First-principles data

| crystal | symmetry | theory | formation energy [eV per atom] |
|---|---|---|---|
| CsSnTe₃ | P1̄, No. 2 | GGA-PBEsol | -0.5 |